{"formula": "a free-standing (101) film of 5 cation layers cut from polar orthorhombic (Pca21) ZrO2", "case": "polar axis c, bare", "xc": "r2SCAN+rVV10", "remark": "the same calculation in HSE06 missed its lab check; it may have no barrier to the lower form; only metastable; the k-mesh can miss a band edge", "ionisation energy from the bulk band edge (polarisation's positive face) [eV]": 5.79, "IP (bulk VBM, P⁻ surface) [eV]": 7.18}